DFT results

1. Cu_Rh substitutional defect 3.3 Å beneath the Si-terminated MnP-type RhSi(011) surface, axes b < a < c: rev-vdW-DF2 (remark: this method missed its lab check on pure metals) substitution energy (Cu taken from solid Cu, Rh returned to solid Rh) 1.46 eV
2. AlN, missing N atom adjacent to H in an interstitial position, in its lowest form at each charge: DFT-r2SCAN (remark: not checked against measurements) transition level above valence band (-1/-2) 4.69 eV, pressure coefficient of the transition level's height above the valence band (-1/-2) 11 meV/GPa, pressure coefficient of the transition level's depth below the conduction band (-1/-2) 31 meV/GPa